First-principles data

## AgGa4AlS8 (P-42m)
r²SCAN+SOC results
atomic volume: 22 Å³/atom

## Sn4PbSe5 (#87), at 2 GPa
LDA results
remark: without LO-TO splitting
maximum zone-center phonon frequency (no LO-TO splitting): 140 cm^-1

## TiMo3Se2Te6 (#156), -2% uniaxial strain along [1-100]
r²SCAN+rVV10 results
a-axis length: 3.481 angstrom
unit cell dimension c: 27.76 angstrom
mass density: 7.089 g cm⁻³
average nearest-neighbor distance: 2.654 angstrom
shortest Ti–neighbor distance in the first coordination shell: 2.522 angstrom
longest Ti bond length in the first coordination shell: 2.780 angstrom

## NiGe (P213)
r²SCAN results
remark: without LO-TO splitting
maximum zone-center phonon frequency (no LO-TO splitting): 244 cm^-1

## ordered CaCd1.5Zn0.5O3 (#5)
MACE-MPA-0 (machine-learned potential) results
formation energy: -1.8 eV per atom

## Ti4SiC2S (#187)
PBEsol results
second-order elastic constant C33: 358.4 GPa
second-order elastic constant C44: 166.2 GPa
Poisson's ratio ν_H in the Hill approximation: 0.200
longitudinal sound velocity v_l (polycrystalline): 8.930 km/s
polycrystalline transverse sound velocity: 5.469 km/s
θ_D from elastic constants: 777.4 K

## AgSnGaF6 (#143), +3% biaxial strain in the (0001) plane
SevenNet-l3i5 (machine-learned potential) results
atomic volume: 16 Å³/atom

## Ca2PdNiZn (Imm2), at 20 GPa
r²SCAN+rVV10 results
atomic volume: 16 Å³/atom

## SrSnTe2 (R-3m)
PBEsol results
conduction-band effective mass: 0.19 m_e

## ordered ZnS0.2Se0.6Te0.2 (#160)
vdW-DF-C09 results
DOS near E_F (about ±0.2 eV): 0.166 states/eV per atom

## trirutile MgBi2O6, +1% biaxial strain in the (001) plane
r²SCAN results
atomic volume: 13 Å³/atom

## CoAuIn3 (P3m1), at 6 GPa
v2-sregTM results
calculated energy gap: 0.0 eV